DFT results

HfN (hafnium nitride) (Fm-3m, #225), He at a vacancy trap on the N sublattice, He with 3 Hf and 3 N neighbors | r2SCAN+rVV10 on rescaled r2SCAN geometries (remark: not checked against measurements) | binding energy of interstitial helium to the vacancy excluding ZPE (positive for attraction) 0.74 eV | trapping energy of interstitial helium at the vacancy (positive if trapping is favourable, including r2SCAN zero-point energy) 0.78 eV
AlN2Ti (I41/amd, #141), He at a vacancy trap on the Al sublattice, He coordinated by 6 N + 4 Al, with an Ti_Al antisite | r2SCAN+rVV10 on rescaled r2SCAN geometries (remark: not checked against measurements; the lone vacancy reconstructs, with one Ti atom moved from its own site to a site of Al) | binding energy of interstitial helium to the vacancy excluding ZPE (positive for attraction) 4.03 eV | trapping energy of interstitial helium at the vacancy (positive if trapping is favourable, including r2SCAN zero-point energy) 4.08 eV